First-principles data

Sb2SeTe2, two-dimensional crystal, uniaxially strained by -1% along a shortest lattice vector | MACE-MPA-0 (machine-learned potential) | wavenumber of the lowest-lying optical phonon at the Brillouin zone centre (negative if imaginary): 49.55 1/cm
WVS4, two-dimensional crystal | PBE | wavenumber of the lowest-lying optical phonon at the Brillouin zone centre (negative if imaginary): 145.6 1/cm
Mg2CdZnSe4 (Pm), -1% uniaxial strain along [100] | PBE | wavenumber of the lowest-lying optical phonon at the Brillouin zone centre (negative if imaginary): 41.30 1/cm
NbSnSi4Ge6 (C222) | GFN1-xTB (tight binding) | wavenumber of the lowest-lying optical phonon at the Brillouin zone centre (negative if imaginary): -64.26 1/cm
lead titanate (PbTiO3) (P4mm), +2.4% (100) biaxial strain | LDA | wavenumber of the lowest-lying optical phonon at the Brillouin zone centre (negative if imaginary): 46.90 1/cm | mean electronic dielectric constant ε_∞: 7.298 | static refractive index n(0) averaged over directions: 2.701 [experiment: unstrained PbTiO3 (P4mm): electronic permittivity = 6.25, refractive index = 2.668 (ceramic, at 633 nm)]
Sn2C3Si3 (P3m1) | MACE-MPA-0 (machine-learned potential) | wavenumber of the lowest-lying optical phonon at the Brillouin zone centre (negative if imaginary): 40.62 1/cm
Si3Ge5 (P-43m), +0.5% (001) biaxial strain | LDA | wavenumber of the lowest-lying optical phonon at the Brillouin zone centre (negative if imaginary): 89.89 1/cm
wurtzite InN (P63mc), -1.5% biaxial strain in the (11-20) plane | PBE | wavenumber of the lowest-lying optical phonon at the Brillouin zone centre (negative if imaginary): 81.65 1/cm
B2 PdIn, -1.5% [001] uniaxial strain | PET-MAD-S 1.6 (machine-learned potential) | wavenumber of the lowest-lying optical phonon at the Brillouin zone centre (negative if imaginary): 131.2 1/cm
hcp Hf (P63/mmc), +1.5% biaxial strain in the (10-10) plane | PBEsol | wavenumber of the lowest-lying optical phonon at the Brillouin zone centre (negative if imaginary): 76.16 1/cm
MgCdTe2 (P-4m2), -1.6% uniaxial strain along [001] | PET-OMat-S (machine-learned potential) | wavenumber of the lowest-lying optical phonon at the Brillouin zone centre (negative if imaginary): 44.50 1/cm
MgAl2ZrO6 (Imm2) | PBEsol | wavenumber of the lowest-lying optical phonon at the Brillouin zone centre (negative if imaginary): -108.8 1/cm
molybdenum phosphide (MoP) (P-6m2), -2.4% (0001) biaxial strain | optB88-vdW | wavenumber of the lowest-lying optical phonon at the Brillouin zone centre (negative if imaginary): 401.7 1/cm
SrTiO2Se (Pmm2) | LDA | wavenumber of the lowest-lying optical phonon at the Brillouin zone centre (negative if imaginary): -127.4 1/cm
YSc2InN4 (I-4m2), (001) in-plane biaxial strain of +2%, no out-of-plane cell relaxation | PBE | wavenumber of the lowest-lying optical phonon at the Brillouin zone centre (negative if imaginary): 46.98 1/cm
CdZn6O7 (Imm2) | MACE-MPA-0 (machine-learned potential) | wavenumber of the lowest-lying optical phonon at the Brillouin zone centre (negative if imaginary): 47.07 1/cm
CdHgTe2 (P3m1), +2% (0001) biaxial strain | PET-OMat-S+D3(BJ) (machine-learned potential) | wavenumber of the lowest-lying optical phonon at the Brillouin zone centre (negative if imaginary): 21.87 1/cm
Li2InPb (Fm-3m) | MACE-MPA-0 (machine-learned potential) | wavenumber of the lowest-lying optical phonon at the Brillouin zone centre (negative if imaginary): 66.62 1/cm
Si5GeP8 (Pm) | PET-MAD-S 1.6 (machine-learned potential) | wavenumber of the lowest-lying optical phonon at the Brillouin zone centre (negative if imaginary): -110.3 1/cm
PbSnS2 (R-3m) | CHGNet 0.3.0 (machine-learned potential) | wavenumber of the lowest-lying optical phonon at the Brillouin zone centre (negative if imaginary): 33.70 1/cm
MoSiC2 (P3m1) | PET-MAD-S 1.6 (machine-learned potential) | wavenumber of the lowest-lying optical phonon at the Brillouin zone centre (negative if imaginary): 76.58 1/cm
Rb2CuBiF6 (P4/mmm) | PET-MAD-S 1.6 (machine-learned potential) | wavenumber of the lowest-lying optical phonon at the Brillouin zone centre (negative if imaginary): -40.10 1/cm
RuIr3O8 (R-3) | PBE | wavenumber of the lowest-lying optical phonon at the Brillouin zone centre (negative if imaginary): 182.9 1/cm
Ni3Cu3Sn2 (R3m) | MACE-MPA-0 (machine-learned potential) | wavenumber of the lowest-lying optical phonon at the Brillouin zone centre (negative if imaginary): 46.79 1/cm
Cu2SeTe (P-6m2) | PBEsol | wavenumber of the lowest-lying optical phonon at the Brillouin zone centre (negative if imaginary): 87.28 1/cm
InAlPAs (R3m), +2% (0001) biaxial strain | PET-OMAD-S+D3(BJ) (machine-learned potential) | wavenumber of the lowest-lying optical phonon at the Brillouin zone centre (negative if imaginary): 58.67 1/cm
HfTa2NbC4 (P2/m) | PET-OMAD-S (machine-learned potential) | wavenumber of the lowest-lying optical phonon at the Brillouin zone centre (negative if imaginary): 98.09 1/cm
SnC7 (P-43m) | r²SCAN | wavenumber of the lowest-lying optical phonon at the Brillouin zone centre (negative if imaginary): 314.0 1/cm
InGaAlSb3 (Imm2), +2% biaxial strain in the (100) plane, other dimensions held | PBEsol | wavenumber of the lowest-lying optical phonon at the Brillouin zone centre (negative if imaginary): 44.62 1/cm
zirconium titanate (ZrTiO4) (I-4m2), +1.5% [001] uniaxial strain | PBE | wavenumber of the lowest-lying optical phonon at the Brillouin zone centre (negative if imaginary): -155.9 1/cm
Bi2OSeCl2 (P-4m2) | PBEsol | wavenumber of the lowest-lying optical phonon at the Brillouin zone centre (negative if imaginary): -93.36 1/cm
LaCuAl3 (I4mm), cell parameters taken from LaAuAl3 | PBE | wavenumber of the lowest-lying optical phonon at the Brillouin zone centre (negative if imaginary): 93.84 1/cm